Computed values

PBE+U run on Ba2CaV2O7 (Cmc21) finished: enthalpy of formation = -2.92 eV per atom